3C-SiC (space group F-43m), interstitial Mn; r²SCAN with HSE06 band edges (remark: a lower state may be missing; a further charge may be stable); max. stable charge state q 2 e; lowest stable net charge 0.00 e
parallel bilayer of ZrS2 on GaSe midway between AbbA BcA and AbbA CaB stacking, bottom-up stacking notation, uppercase anions, strained into a commensurate 1×1 cell; optB86b-vdW (remark: not checked against measurements); Δφ (electrostatic potential in vacuum, above minus below) -68.7 mV